DFT results

Formula  Space group  Method  Surface energy [J/m²]
(100) CaO<sub>6</sub>SnTi<sub>2</sub> surface  Amm2, No. 38  r2SCAN  1.0